Simulation summary

Crystal & Case & Theory & Remark & Result \\
\hline
β-Si3N4(0001) with 6.0 NH2 and 6.0 NH per nm² & N atom (in a molecule with no bond to the surface; bonded to 2 C and Ta; one of 3 alike) of intact adsorbed Ta(NtBu)(NEt2)3, coverage 0.67 per nm² & r²SCAN ΔSCF on r²SCAN+rVV10 geometries & its lab check passed, but had no case like this & N 1s BE (vs. E$_{vac}$ of the adsorbate-free surface, one-point calibration to experiment) 402.04 eV; N 1s binding energy shift relative to the substrate peak 1.62 eV; N 1s BE shift from the substrate line (initial-state part only) 1.53 eV; final-state (screening) contribution to the N 1s binding energy shift from the substrate line 0.09 eV \\
amorphous In-Ga-Zn-O (In:Ga:Zn = 2:3:1) & Ga atom (bonded to 4 O at 1.83 to 1.93 Å) (the lower in coupling of 2 such), defect-free, melt-quenched sample 4 & HSE06 on r²SCAN geometries & such values missed their lab check; a learned potential made the glass; the sign means little, as η is near 1 & ⁷¹Ga quadrupole coupling constant (C_Q) -15.5 MHz \\
amorphous In-Ga-Zn-O (In:Ga:Zn = 3:1:1) & O atom (bonded to 3 In and 1 Ga; 2.51 Å from the defect) at interstitial H (charge -1; as a hydroxyl; nearest metals Ga at 2.4 Å, Ga at 2.4 Å, In at 3.0 Å, In at 3.0 Å and Zn at 3.3 Å) & LAK on r²SCAN geometries & such values missed their lab check; a learned potential made the glass; metals trap two of the electrons, and in HSE06 such forms are almost never as stable as charge +1; includes a lasting rearrangement of the glass & NQCC C_Q for ¹⁷O -2.64 MHz \\
SiH$_3$Cl* → SiH$_3$* + Cl* over Si-terminated TaSi$_2$(10-12) in the presence of 7.9 CH$_3$O per nm² & 1.53 nm² surface supercell & rev-vdW-DF2 & this method missed its lab check on clean surfaces' barriers; the surface itself rearranges; an adsorbed state may be short-lived; it may split as it lands; the layer has a lower arrangement that the search missed; the search may have missed a lower arrangement of the layer; may include a further rebuilding of the surface; no saddle, and the path may rise further & energy barrier of the proposed pathway from the adsorbed reactant 0.37 eV \\
protolysis SnCl$_2$ + (CH$_3$)$_3$CNH$_2$ → Sn((CH$_3$)$_3$CNH)Cl + HCl (gas phase) & - & collision-limit rate theory on ωB97M-V//ωB97X-D3(BJ) & this method missed its lab check on rates; no saddle was found, and the real rate may be far lower & log10 k$_∞$ at 100 °C (upper limit, k$_∞$ in cm³ molecule⁻¹ s⁻¹) -21.3; log10 k$_∞$ at 200 °C (upper limit, k$_∞$ in cm³ molecule⁻¹ s⁻¹) -19.1; log10 k$_∞$ at 300 °C (upper limit, k$_∞$ in cm³ molecule⁻¹ s⁻¹) -17.7; log10 k$_∞$ at 400 °C (upper limit, k$_∞$ in cm³ molecule⁻¹ s⁻¹) -16.7 \\
OH-functionalized amorphous InGaZnO$_4$ (6.9 groups/nm²) & reaction OH* + aniline → NHPh* + H2O (surface group's replacement), 1.16 nm² surface cell & RPBE//r²SCAN+rVV10 & not checked against measurements; a higher saddle may lie on the way; one patch of a glass that a learned potential made; the barrier may be largely the molecule's release from another site & ΔE‡, largest minimum-to-saddle rise 0.67 eV; transition state energy E$_{TS}$ referenced to the non-interacting reactants 0.98 eV; E$_b$,rev (largest rise from a minimum to a transition state) 0.09 eV \\
monoclinic Ga$_2$O$_3$ & nitrogen substituting for oxygen complexed with a vacant gallium site (N$_\text{O}$–Va$_\text{Ga}$), 4 O around the Ga site (mean 1.84 Å) and 3 Ga around the O site (mean 1.87 Å), M = 0 μ_B for charge -2, 1 μ_B for charge -3 & r2SCAN & one charge is never the lowest (negative U); the pair isn't bound at some charges; this method missed its lab check & charge-state transition level (2−/3−) referenced to the VBM 1.90 eV; charge-state transition level (2−/3−) under the CBM 1.13 eV \\
tetragonal TiSrO$_3$ & vacant oxygen site complexed with interstitial hydrogen (Va$_\text{O}$–H$_\text{i}$), q = +1, on O with 2×Ti at 1.96 Å and 4×Sr at 2.67–2.85 Å & r2SCAN & the H fills the vacancy & Ti Bader charge (mean of 2 atoms, 2.0 Å from defect centre) 2.23 e; O Bader charge (mean of 8 atoms, 2.7 Å from defect centre) -1.31 e; Sr Bader charge (mean of 2 atoms, 2.7 Å from defect centre) 1.62 e; Sr Bader charge (mean of 2 atoms, 2.9 Å from defect centre) 1.62 e; QTAIM charge of a single O atom 3.8 Å away from the defect centre -1.29 e; O Bader charge (mean of 2 atoms, 3.9 Å from defect centre) -1.28 e \\
amorphous HfO$_2$ with a surface fluorine density of 6.7 nm⁻² & Ru atom (bonded to 10 C, and to Hf of the surface) of intact adsorbed RuCp2, surface concentration Γ = 0.84 nm⁻² & HSE06 ΔSCF on r²SCAN+rVV10 geometries & its lab check passed, but had no case like this; one small patch, and a learned potential made the glass; the surface is metastable, as it has a lower form; its calibration, in a metal, may not carry over; less sure for a transition metal in a compound & Ru 3d5/2 BE (vs. E$_{vac}$ of the adsorbate-free surface, one-point calibration to experiment) 286.30 eV \\
one Br atom on free-standing graphene with a divacancy rebuilt as three pentagons and three heptagons & - & RPBE-D3(0) on r²SCAN+rVV10 geometries & r2SCAN+rVV10 missed the one such barrier measured; bonds of the sheet break open; the atom probably desorbs more easily than it passes; partly strain, at r2SCAN+rVV10's lattice constant & permeation barrier across the sheet relative to the landing site 8.70 eV \\
a shorted capacitor of polar (Pca21) ZrO2 (111) between Ru(0001) electrodes & 6 cation planes thick, hcp Ru strained to fit the film, abrupt single-domain model, polarization counted from cubic fluorite, with 1 O removed for each outermost cation at its top interface, polarized toward the top interface, at the interface that the polarization points toward & r²SCAN+rVV10 & not checked against measurements & areal density of contacts between zirconium in the film and ruthenium in the electrode 39.4 per nm²; minimum Zr(film)–Ru(electrode) interatomic distance d$_{min}$ 2.56 Å; average Zr(film)–Ru(electrode) contact distance 3.12 Å \\
3-atom Sn cluster on H-terminated Ru(0001), H in fcc sites at full monolayer coverage & most favorable adsorption geometry found, cluster unreacted with the surface & r²SCAN+rVV10 & this method missed its lab check & E$_{bind}$ per atom, free-atom reference (positive = stable) 3.63 eV \\
Co monomer on Cu(100) with a quarter of the first-layer atoms replaced by Ru & - & PBEsol & the added element's arrangement is assumed & energy change when the adatom swaps with a surface atom -0.432 eV \\
amorphous In-Ga-Zn-O (In:Ga:Zn = 1:1:2) & Zn atom (bonded to 4 O; 3.20 Å from the defect) at an O vacancy (charge +2; the missing O was bonded to 1 In, 1 Ga and 1 Zn; nearest metals In at 2.2 Å, Ga at 2.3 Å, Zn at 2.4 Å, Zn at 3.2 Å and Zn at 3.3 Å) & r2SCAN & not checked against measurements; a learned potential made the glass; without the cell's charged background, about 0.2 eV higher per unit of positive charge; with the core hole its sign may differ & initial-state zinc 1s core-electron binding energy minus its mean value in the film without defects 0.43 eV; Zn 1s binding energy shift without final-state effects, relative to the same atom in the absence of the defect 0.20 eV \\
gaseous Co(tmeda)(OOH)Cl & tmeda: tetramethylethylenediamine & ωB97X-D3(BJ) & - & magnitude of the dipole moment 6.67 D \\
sinoite (Si$_2$N$_2$O) & interstitial carbon (C$_\text{i}$), at the energy minimum of the migration path & HSE06 & a rival form or path lies close; not checked against measurements & relaxation volume of the defect with charge -2, electron chemical potential at the VBM 11.6 Å^3; relaxation volume of the defect with charge -2, electron chemical potential at the CBM -6.9 Å^3 \\